Computed values

| Compound | Symmetry | System | Theory | Remark | E_form [eV] |
|---|---|---|---|---|---|
| Ca2Ni3P4 | #115 | neutral V_Ca defect, 36-site supercell, all Δμ = 0 relative to the elemental phases | HSE | doubtful: it includes the strain energy of another functional's geometry | 4.00 |
| SrLa3Rh8 | #160 | neutral V_La defect (next to 1 La, 12 Rh and 3 Sr), 36-site supercell, all Δμ = 0 relative to the elemental phases | optB88-vdW | doubtful: it includes the strain energy of another functional's geometry | 3.02 |
| Ca3ZnO4 | Pmn21 | neutral O vacancy (site 2 of 3), 32-atom cell, from the pure elements | MACE-MPA-0 (machine-learned potential) | - | 5.11 |
| Si4GeSn3 | #25 | neutral V_Ge defect, 32-site supercell, all Δμ = 0 relative to the elemental phases | optB88-vdW | doubtful: it includes the strain energy of another functional's geometry | 1.35 |
| CoNi6Ge4 | P3m1 | neutral Ge vacancy (next to 8 Ni), 33-atom cell, from the pure elements | rev-vdW-DF2 | doubtful: it includes the strain energy of another functional's geometry | 2.51 |
| Ca5Ga2Al | Fmmm | neutral Ca vacancy (8-fold site), 32-atom cell, from the pure elements | r²SCAN | - | 2.21 |
| Fe4AlSi3 | #123 | neutral V_Fe defect, 32-site supercell, all Δμ = 0 relative to the elemental phases | r²SCAN | - | 1.41 |
| Ga3Al2P4Sb | #44 | neutral P_Ga defect (site 1 of 3), 50-site supercell, all Δμ = 0 relative to the elemental phases | OFR2 | doubtful: it includes the strain energy of another functional's geometry | 2.73 |
| Mg2PtGaO6 | #146 | neutral V_Mg defect (site 1 of 2), 40-site supercell, all Δμ = 0 relative to the elemental phases | GGA-PBEsol | - | 7.66 |
| HfZrPd2Cu2Al2 | #115 | neutral Al_Cu defect, 32-site supercell, all Δμ = 0 relative to the elemental phases | vdW-DF2 | doubtful: it includes the strain energy of another functional's geometry | 0.23 |
| RuIr3 | #123 | neutral V_Ru defect, 32-atom host supercell, Ir-rich regime | LDA | doubtful: it includes the strain energy of another functional's geometry | 3.28 |
| In4Al2N3P3 | #8 | neutral V_In defect (next to 3 N and 1 P), 36-site supercell, all Δμ = 0 relative to the elemental phases | PET-OMat-S (machine-learned potential) | - | 2.90 |